Calculated properties

With EAM (force field), we obtain for Ta3Ti2W3 intermetallic [Immm, orthorhombic] (uniaxial strain ε = -1.6% along [001]) an average volume per atom of 16.9 Å^3/atom.